DFT results

formula, system, theory, remark, result
ferroelectric orthorhombic HfO2, arsenic at an interstitial site (As_{i}), DD-RSH-CAM, a lower state may be missing; the guest may have taken a host atom's site; this method missed its lab check, (-1/-3) defect level above the top of the valence band 4.74 eV; (-1/-3) defect level below the bottom of the conduction band 2.37 eV
4H-SiC, chromium at an interstitial site (Cr_{i}), r2SCAN with HSE06 band edges, a lower state may be missing; less sure for a partly filled d or f shell; an unsure finite-size correction; the host's gap may be too narrow, (+3/+2) defect level above the top of the valence band 0.66 eV; (+3/+2) defect level below the bottom of the conduction band 2.48 eV